First-principles data

| compound | symmetry | functional | result |
|---|---|---|---|
| Nb2FeIr5 | Amm2 | DFT-r2SCAN | net magnetic moment μ 0.00 Bohr magnetons per atom |
| C6H18CaN2O7 | C2/c, No. 15 | DFT-HSE06 | calculated electronic band gap 6.50 eV |
| NaSbTeS | R3m, No. 160 | r2SCAN+rVV10 shifted to the HSE06 gap | calculated absorption onset energy minus bandgap 0.35 eV; threshold energy for direct absorption of 10 per micrometer 2.09 eV; direct absorption coefficient at 589 nm 11 per μm; photovoltaic efficiency limit of a 0.5 μm film from direct optical transitions 18.3 % |
| Zn7Au2Pd | P3m1, No. 156 | DFT-r2SCAN | density of states at the Fermi level with spin-orbit coupling 0.29 per eV per atom |